At the PBE level, a 2D form of NbWTe4 (niobium tungsten telluride) (remark: without LO-TO splitting) shows a highest zone-center phonon frequency of 260 cm-1. At the SevenNet-l3i5 (machine-learned potential) level, HfZrGe2O8 (space group I-4m2) (remark: without LO-TO splitting) shows a highest zone-center phonon frequency of 856 cm-1. According to PBE, B2 HfOs (biaxial ε∥ = -2%, (111) plane) (remark: without LO-TO splitting) has a highest zone-center phonon frequency of 165 cm-1. At the PET-OMat-S+D3(BJ) (machine-learned potential) level, scandium(III) selenide (space group R-3m, No. 166) (remark: without LO-TO splitting) shows a highest zone-center phonon frequency of 294 cm-1.